r2SCAN+rVV10 predicts that a bilayer of α-In2Se3 (fourfold side down) on α-In2Se3 (fourfold side up) sliding from AcBbA BcCaB to AcBbA CaAbC stacking (sites lettered from the bottom, anions in capitals) (remark: not checked against measurements) has a magnitude of the electrostatic potential step across a lone α-In2Se3 layer on this lattice of 1.364 V, a second-order 2D elastic constant C11 of a single sheet of 75.8 N/m and a second-order 2D elastic constant C12 of a single sheet of 30.2 N/m.